DFT results

Compound; Symmetry; Case; Theory; Surface energy [J/m²]
ZrNbTc₂; Fm3̄m; (331) surface; r2SCAN; 2.8
La₃InN; Cmcm; (132) surface; r2SCAN; 0.8
Au7Sb; Fm-3m; (211) surface; r2SCAN; 0.7
KCo(C₂H₈N₂)(CO₃)₂·H₂O; P2/c; (111̄) surface, no spin; r2SCAN+U+rVV10; 0.3
Ag₂HgSnSe₃S; P1; (010) surface; r2SCAN+rVV10; 0.4
Zr4Cu3; I4/mmm; (001) surface; r2SCAN; 1.8
BaSiF₆ (barium fluorosilicate); R3̄m; (101̄0) surface; r2SCAN; 0.4
YPd₄Si₂; Pnma; (410) surface; r2SCAN; 1.3
Ca4As2Te; I-42d; (100) surface; r2SCAN+rVV10; 0.8
Ge5Te4S; Imm2; (121) surface; r2SCAN+rVV10; 0.4
Al₂Te₂Se; Imm2; (100) surface; r2SCAN+rVV10; 0.5
Y₃Tl; Pm3̄m; (111) surface; r2SCAN; 1.0